optB86b-vdW gives PtIrBaS$_{4}$O$_{2}$ (space group C2) a density of electronic states g(E) within roughly 0.4 eV on either side of the Fermi level of 0.686 states/eV per atom. optB88-vdW predicts that Zr3Ge2 (space group P4/mbm) has a density of electronic states g(E) within roughly 0.4 eV on either side of the Fermi level of 0.740 states/eV per atom, a shear modulus (VRH average) of 74.28 GPa, a Young's modulus (Voigt–Reuss–Hill average) of 184.8 GPa, a single-crystal elastic constant C11 of 231.2 GPa, a single-crystal elastic constant C12 of 62.07 GPa and a single-crystal elastic constant C13 of 78.63 GPa. DFT-HSE06 gives the point defect $\mathrm{In_{Sb}}$ in Zr$_{5}$Sb$_{3}$As (space group P6$_{3}$/mcm) (1 in 12) a density of electronic states g(E) within roughly 0.4 eV on either side of the Fermi level of 0.419 states/eV per atom. SOGGA11 predicts that the point defect $\mathrm{Pt_{Cu}}$ (next to 4 Ag, 4 Ni and 4 Sn) in Sn$_{4}$Cu$_{2}$Ag$_{7}$Ni$_{3}$ (space group Pm) (1 in 4) has a density of electronic states g(E) within roughly 0.4 eV on either side of the Fermi level of 0.441 states/eV per atom. rSCAN predicts that a neutral W vacancy (site 3 of 3) in VW3Se8 (space group Pmm2) (24-atom cell) (remark: doubtful: the cells may be in different spin or electronic states, so their differences needn't come from the stated change) has a density of electronic states g(E) within roughly 0.4 eV on either side of the Fermi level of 0.469 states/eV per atom. HLE17 gives AgPt$_{3}$ (space group I4/mmm) a density of electronic states g(E) within roughly 0.4 eV on either side of the Fermi level of 1.042 states/eV per atom. DFT-r2SCAN gives the point defect $\mathrm{Mg_{Bi}}$ in BiNi$_{2}$ZrSc$_{4}$ (space group Fmmm) (1 in 4) a density of electronic states g(E) within roughly 0.4 eV on either side of the Fermi level of 0.999 states/eV per atom. BEEF-vdW gives Ta4MnNb5Ni2 (space group C2/m) a density of electronic states g(E) within roughly 0.4 eV on either side of the Fermi level of 1.087 states/eV per atom. DFT-HSE06 predicts that AgMg$_{3}$Ba$_{2}$ (space group R$\bar{3}$m) has a density of electronic states g(E) within roughly 0.4 eV on either side of the Fermi level of 0.749 states/eV per atom. OFR2 predicts that the point defect $\mathrm{Si_{Ga}}$ in AlGaPdRu (space group F$\bar{4}$3m) (1 in 8) has a density of electronic states g(E) within roughly 0.4 eV on either side of the Fermi level of 0.411 states/eV per atom. r2SCAN+D3(BJ) predicts that Br substituting for S (site 4 of 4) in Ta2WMoS8 (space group Imm2) (1 in 16) has a density of electronic states g(E) within roughly 0.4 eV on either side of the Fermi level of 0.388 states/eV per atom. r2SCAN+SOC predicts that the point defect $\mathrm{Al_{Cu}}$ in CuPt$_{7}$ (space group Fm$\bar{3}$m) (1 in 4) has a density of electronic states g(E) within roughly 0.4 eV on either side of the Fermi level of 1.007 states/eV per atom.